Q: What does DFT (r2SCAN) give for 4H-carborundum (initialized in form 1 of P63mc) (remark: doubtful: it includes the strain energy of another functional's geometry)?
A: The E − E(R3m) is 0.18 meV/atom.